{"formula": "O vacancy in the interfacial region of orthorhombic HfO2(100) on amorphous SiO2", "case": "5.8 Å into the orthorhombic HfO2 from interface 1, total charge 0, reaction: among the atoms of the O vacancy + H2, a step that breaks Hf-H and forms Hf-H and Hf-H", "xc": "HSE06 hybrid DFT", "remark": "one path at one site in one model; a more direct path may be much lower; the start was held apart, and is no minimum; a doubtful saddle; no saddle lies above both ends; not checked against measurements", "forward energy barrier [eV]": 0.00}